compound & space group & theory & result \\
\hline
Ca2PdSn8 & P4/mmm & r²SCAN & avg. Bader vol. (Ca) 14.4 Å3; avg. Bader vol. (Pd) 20.7 Å3; avg. Bader vol. (Sn) 29.1 Å3 \\
AgBiMo4O14 & I4 & r²SCAN & avg. Bader vol. (Ag) 18.5 Å3; avg. Bader vol. (Bi) 16.1 Å3; avg. Bader vol. (Mo) 11.7 Å3; avg. Bader vol. (O) 17.8 Å3 \\
Sc2CrIr5B2 & P4/mbm & r²SCAN & avg. Bader vol. (Sc) 9.4 Å3; avg. Bader vol. (Cr) 9.7 Å3; avg. Bader vol. (Ir) 18.5 Å3; avg. Bader vol. (B) 6.5 Å3 \\
VMnSb & F-43m & r²SCAN & avg. Bader vol. (V) 13.8 Å3; avg. Bader vol. (Mn) 14.5 Å3; avg. Bader vol. (Sb) 28.2 Å3 \\